DFT results

Compound, Case, Functional, Remark, Result
a-SiO₂ with an OH site density of 4.1 sites/nm², "reaction O-H* + butanal → O-(butanal·H)*, 1.45 nm² cell", r²SCAN+rVV10, this method missed its lab check on barriers; one patch of a glass that a learned potential made; the slab has a lower form, activation barrier (from the adsorbed state) 1.19 eV; transition-state energy (relative to the separated reactants) 0.00 eV
low-density amorphous InGaZnO₄ (4.75 g/cm³), "O atom (bonded to 1 In, 1 Ga and 2 Zn; 3.96 Å from the defect) at interstitial H (charge -1; as a hydroxyl; nearest metals Ga at 2.5 Å, Zn at 2.7 Å, In at 2.8 Å, In at 3.1 Å and In at 3.1 Å)", r2SCAN, "such values missed their lab check; a learned potential made the glass; metals trap two of the electrons, and in HSE06 such forms are almost never as stable as charge +1; includes a lasting rearrangement of the glass", quadrupole coupling C_Q of ¹⁷O 3.36 MHz; field-gradient asymmetry η 0.88